First-principles data

1. CsInTe2 (space group C2/c): r2SCAN+SOC magnitude of the valence-band spin splitting 0.00 meV, α (VB spin splitting) 0.00 eV Å, SOC-induced conduction-band spin splitting 0.00 meV, CB spin-splitting coefficient α 0.00 eV Å
2. TlCu2NbS4 (space group Ama2): r2SCAN+SOC magnitude of the valence-band spin splitting 0.00 meV, SOC-induced conduction-band spin splitting 140 meV, CB spin-splitting coefficient α 0.94 eV Å
3. C12H13NO (space group P2_1): r2SCAN+SOC magnitude of the valence-band spin splitting 0.00 meV, SOC-induced conduction-band spin splitting 0.00 meV
4. CaBeB14 (space group Imma): r2SCAN+SOC magnitude of the valence-band spin splitting 0.00 meV, α (VB spin splitting) 0.00 eV Å, SOC-induced conduction-band spin splitting 0.00 meV, CB spin-splitting coefficient α 0.00 eV Å